Calculated properties

Crystal & Space group & Functional & Atomic volume [Å³/atom] \\
\hline
monoclinic NiRhTe₄ & P2/m, monoclinic & r2SCAN+rVV10 & 23.4 \\
tetragonal Sr₂Ga₃Al₄Sn & P-4m2, tetragonal & DFT-r2SCAN & 22.5 \\
tetragonal Y₂CuAu₃Ge₄ & P-4m2, tetragonal & DFT-r2SCAN & 19.2 \\
Ca3CuAl4 & Pmmn & DFT-r2SCAN & 24.2 \\